Formula & Space group & Method & Magnetization M [μ_B/atom] \\
\hline
Sc$_{3}$RhCo$_{2}$ & P4/mmm & vdW-DF & 0.07 \\
Fe5Co6Si & Immm & r²SCAN & 2.10 \\